Formula, Space group, Case, Method, Total energy per atom referenced to zero strain [meV per atom], Longitudinal stress in uniaxial tension (+) or compression (−) [GPa]
Mg2ZnO3, P4/nmm, -1.5% uniaxial strain along [100], DFT (PBEsol), 1.900, -4.274